Computed values

With RPBE + transition-state theory with r2SCAN vibrations, we obtain for niobium trialuminide (Al₃Nb) in I4/mmm, #139 (stoichiometric crystal, D022 structure) (remark: the same calculation in r2SCAN missed its lab check on diffusion in compounds; leaves out a mechanism that could be faster; a lower path may exist) a diffusion activation energy Q of Nb in the c direction at 300 °C (net atomic transport, not tracer) of 4.56 eV, a log₁₀(D_c / cm² s⁻¹) for net Nb transport at 100 °C (non-tracer) of -61.3, a log₁₀(D_c / cm² s⁻¹) for net Nb transport at 300 °C (non-tracer) of -39.8 and a log₁₀(D_c / cm² s⁻¹) for net Nb transport at 400 °C (non-tracer) of -33.9.